Compound, Symmetry, Case, Functional, Result
AuPSr, #119, -, optPBE-vdW, density of states within about 0.4 eV of the Fermi level 0.229 states/eV per atom
Fe2Ni2TaZn, #44, 1/1 superlattice, HISS, density of states within about 0.4 eV of the Fermi level 0.358 states/eV per atom; spin polarisation near the Fermi level -6.63 %; largest spin moment on one atom 3.159 μB
LuTi2Ir2, I4/mmm, -, r2SCAN, density of states within about 0.4 eV of the Fermi level 0.803 states/eV per atom
Al3Pt3Ti2, #166, 1/1 superlattice, OFR2, density of states within about 0.4 eV of the Fermi level 0.612 states/eV per atom
Ni6TaV, #25, 1/1 superlattice, r2SCAN, density of states within about 0.4 eV of the Fermi level 0.724 states/eV per atom
AgAu4Ta, #123, -, TPSS, density of states within about 0.4 eV of the Fermi level 0.439 states/eV per atom
CuNiZn2Ge, P2/c, 2 + 2 superlattice, HSE06, density of states within about 0.4 eV of the Fermi level 0.202 states/eV per atom
Co2Ga2Sc, #139, -, PBEsol, density of states within about 0.4 eV of the Fermi level 0.919 states/eV per atom
AsMnTe2, #166, 1/1 superlattice, PBEsol, density of states within about 0.4 eV of the Fermi level 0.867 states/eV per atom; spin polarisation near the Fermi level -53.24 %; largest spin moment on one atom 3.837 μB
CaCuSb, #216, -, WC, density of states within about 0.4 eV of the Fermi level 0.081 states/eV per atom
ZrTiTa2Co2, Cmmm, 1 + 1 superlattice, r2SCAN, density of states within about 0.4 eV of the Fermi level 1.040 states/eV per atom
Co2Ir2Rh, #83, 1/1 superlattice, PBEsol+SOC, "density of states within about 0.4 eV of the Fermi level 1.417 states/eV per atom; largest spin moment on one atom 1.249 μB; largest orbital moment on one atom, in size 0.079 μB"
CNbZr, #164, 4/4 superlattice, PBEsol, density of states within about 0.4 eV of the Fermi level 0.737 states/eV per atom
Co4Nb3Ta, #107, -, r2SCAN, density of states within about 0.4 eV of the Fermi level 1.147 states/eV per atom
PtTi3, #221, -, HSE06, density of states within about 0.4 eV of the Fermi level 0.814 states/eV per atom
AuPt2Sr4Zn, #187, -, BLYP, density of states within about 0.4 eV of the Fermi level 0.525 states/eV per atom